Calculations on MnPd3PtZn3 (Pmmm) with DFT (PBEsol) yield a bulk modulus of 173 GPa.